First-principles data

When TaVSe5 [Pm] is calculated with PBE+D3(BJ), the lattice constant a is 6.401 Å, the lattice constant b is 3.765 Å, the lattice constant c is 8.471 Å, the ρ_calc is 5.407 g/cm^3, the mean nearest-neighbour distance is 2.315 Å and the lattice angle β of the conventional cell is 109.5 °.

We ran DFT-PBE on ScZnTlC2 [P-4m2] (at 15 GPa) and found that its lattice constant a is 3.726 Å, its lattice constant c is 5.266 Å, its ρ_calc is 7.693 g/cm^3, its mean nearest-neighbour distance is 2.213 Å, its d_min(Sc–first shell) is 2.162 Å and its maximum distance from Sc to its first-shell neighbors is 2.162 Å.

We ran DFT-PBE on TbV4Fe8 [I4/mmm] and found that its lattice constant a is 8.472 Å and its lattice constant c is 4.713 Å.

When VNbO4 [P-42_1m] is calculated with DFT-PBEsol, the lattice constant a is 4.678 Å, the lattice constant c is 5.896 Å, the ρ_calc is 5.349 g/cm^3, the mean nearest-neighbour distance is 1.964 Å, the d_min(Nb–first shell) is 1.955 Å and the maximum distance from Nb to its first-shell neighbors is 2.037 Å.